Calculated properties

1. Ag8Ni [I4/mmm, #139], neutral interstitial O atom, 27-atom supercell, elemental reference states: r2SCAN meta-GGA formation energy E_f -0.37 eV
2. Pt3CaB [P-6m2, #187], neutral interstitial H atom, 30-atom supercell, elemental reference states: r2SCAN meta-GGA formation energy E_f 0.60 eV
3. Sr2CaPbSe4 [P2/m], neutral Ca-on-Pb antisite, 32-atom cell, from the pure elements: HSE06 hybrid DFT (remark: doubtful: it includes the strain energy of another functional's geometry) formation energy E_f -3.24 eV
4. Al4CuNi [P-3m1, #164], neutral Al vacancy defect (12-fold site), 24-atom supercell, elemental reference states: PET-OMat-S (machine-learned potential) formation energy E_f 1.29 eV
5. Co3Ti4 [R-3, #148], neutral Ti vacancy defect (next to 7 Co and 7 Ti), supercell size: 28 atoms, chemical potential limit: Ti-rich: DFT (PBEsol) formation energy E_f 0.22 eV
6. NbTi5C3N3 [P3m1, #156], neutral N vacancy defect (site 2 of 3), 48-atom supercell, elemental reference states: r2SCAN meta-GGA (remark: doubtful) formation energy E_f 2.12 eV
7. Al10MoW [P312, #149], neutral W on the Al site (site 2 of 5), 36-atom supercell, elemental reference states: DFT (PBEsol) formation energy E_f 0.95 eV
8. HfZn8 [I4/mmm], neutral H interstitial, 27-atom cell, Hf-rich: SOGGA (remark: doubtful: it includes the strain energy of another functional's geometry) formation energy E_f 0.08 eV
9. BiPd5Mn [P4/mmm, #123], neutral Pd vacancy defect (10-fold site), 28-atom supercell, elemental reference states: DFT (PBEsol) formation energy E_f 1.27 eV
10. Al2Sc3YN6 [C2/m, #12], neutral Sc vacancy defect (site 1 of 2), 36-atom supercell, elemental reference states: r²SCAN+rVV10 formation energy E_f 10.44 eV
11. Rh5NiAl4 [P4/mmm], neutral Rh vacancy (site 1 of 3), 40-atom cell, from the pure elements: DFT (PBEsol) formation energy E_f 2.53 eV
12. SnIn4Mg4 [I4/mmm, #139], neutral In on the Mg site, 27-atom supercell, elemental reference states: PET-OMat-S (machine-learned potential) formation energy E_f 0.03 eV